Simulation summary

Compound	Symmetry	System	Theory	Remark	Result
rutile MgF2	P42/mnm	Si on F's site	DFT-r2SCAN	-	shortest Si–F bond length, q = +3 1.69 Å; Si displacement from the ideal lattice site, charge state +3 1.39 Å; shortest Si–F bond length, q = +2 1.75 Å; Si displacement from the ideal lattice site, charge state +2 1.15 Å; shortest Si–F bond length, q = 0 2.31 Å; Si displacement from the ideal lattice site, charge state 0 0.67 Å
CaF2	Fm-3m	Si on Ca's site	DD-RSH-CAM	this charge state isn't settled	shortest Si–F bond length, q = +2 1.64 Å; Si displacement from the ideal lattice site, charge state +2 0.57 Å; shortest Si–F bond length, q = 0 1.85 Å; Si displacement from the ideal lattice site, charge state 0 0.53 Å; shortest Si–F bond length, q = -1 1.76 Å; Si displacement from the ideal lattice site, charge state -1 0.89 Å